We ran r2SCAN meta-GGA on SnCa2O4 (Pbam, no. 55) and found that its density is 4.79 g/cc, its ΔE vs. competing phases is -26 meV atom⁻¹ and its cohesive energy E_c is 5.42 eV/atom.

When BaZn2P2O8 (P321, no. 150) is calculated with r2SCAN meta-GGA, the mean sound velocity (Debye average) is 2.54 km/s, the max. P-wave velocity V_P over all directions is 5.43 km/s, the speed of the slowest acoustic mode in its slowest direction is 2.03 km/s, the polycrystalline specific acoustic impedance ρv_L is 20.0 MRayl and the Cahill's glass limit of the phonon thermal conductivity at 300 K is 0.79 W/m-K.

When MgLiSbO4 (P2/c, no. 13) is calculated with DFT (PBE), the calculated VBM–CBM gap is 2.31 eV.

We ran r²SCAN+U on VO (Cmcm, no. 63) and found that its E_form is -2.09 eV/atom. In experiments on VO (face-centred cubic, Fm-3m), the formation enthalpy is -431.8 kJ/mol (298 K).

When LuCsO2 (P63/mmc, no. 194) is calculated with HSE06 hybrid DFT, the calculated VBM–CBM gap is 4.00 eV.

When α-TiNI (Pmmn, no. 59) is calculated with rev-vdW-DF2, the E_form is -1.26 eV/atom.

We ran DD-r²SCANH with spin-orbit coupling on RbPO3 (Cc, no. 9) and found that its energy by which the lowest direct gap exceeds the band gap with the DD-r2SCANH functional is 0.02 eV.

We ran r²SCAN+rVV10 on NaSiB5 (P4mm) and found that its magnetic moment is 0.00 μ_B/atom.

We ran r2SCAN meta-GGA on KTaS3 (Pnma) and found that its density is 3.77 g/cc and its cohesive energy E_c is 4.85 eV/atom.

When Rh3Np (Pm-3m, no. 221) is calculated with DFT (PBE), the calculated VBM–CBM gap is 0.00 eV. In the lab, Rh3Np (Pm-3m) shows a band gap of 0 eV (a metal, no gap).

When Mn2KPTe (I4mm, no. 107) is calculated with r²SCAN+rVV10, the calculated direct band gap is 1.13 eV.

When AlNaSi2N4 (Pc, no. 7) is calculated with r2SCAN meta-GGA, the density is 3.22 g/cc, the ΔE vs. competing phases is 103 meV atom⁻¹ and the cohesive energy E_c is 5.36 eV/atom.

We ran HSEsol on AgCsBrCl2 (I4/mmm, no. 139) and found that its volume per atom is 29.5 Å^3/atom.

We ran r²SCAN+rVV10 on BiSrNaO3 (P31, no. 144) and found that its calculated VBM–CBM gap is 2.93 eV.

We ran r2SCAN meta-GGA on TaCoGe (Pnma) and found that its density is 12.56 g/cc, its ΔE vs. competing phases is 111 meV atom⁻¹, its cohesive energy E_c is 5.88 eV/atom and its DOS at the Fermi level is 0.22 per eV per atom.

We ran r2SCAN meta-GGA on Sn2YbEuLi4 (P4/mmm, no. 123) and found that its volume per atom is 20.9 Å^3/atom.

When Co-monticellite (CoCaSiO4) is calculated with r2SCAN meta-GGA, the calculated direct band gap is 1.83 eV.

We ran r²SCANh on ZnBa3Sb2O9 (P63/mmc, no. 194) and found that its E_form is -2.33 eV/atom.

When Pd5Bi4 (Pmm2) is calculated with r2SCAN meta-GGA, the rigidity modulus is 23 GPa and the elastic modulus is 64 GPa.

We ran DFT (PBE) on LaDyRh2 (Fm-3m) (remark: 4f moments left out) and found that its magnetic moment is 0.00 μ_B/atom.

We ran r2SCAN meta-GGA on Fe3B2 (Cmmm) and found that its magnetic moment is 1.44 μ_B/atom.

When Cu3Mn3GeAs2 (P-62m, no. 189) is calculated with r2SCAN meta-GGA, the density is 7.19 g/cc, the cohesive energy E_c is 3.64 eV/atom and the DOS at the Fermi level is 0.23 per eV per atom.

We ran HSE06 hybrid DFT on Cs4PbSnBi4 (I222) and found that its E_form is -0.34 eV/atom.

When pseudo-hollandite Cr5TlS8 is calculated with r2SCAN meta-GGA, the density is 4.61 g/cc, the ΔE vs. competing phases is -6 meV atom⁻¹ and the cohesive energy E_c is 4.10 eV/atom.